formula  space group  case  theory  RMS atomic displacement from lattice sites [Å]  largest principal strain against the perfect crystal at equal volume, in any cell, uncertain by up to 2 points [%]
Ta  Im3̄m, #229  random substitution of tantalum by ruthenium, N_defects/N_sites = 12.0/100  GGA-PBEsol  0.06  0.2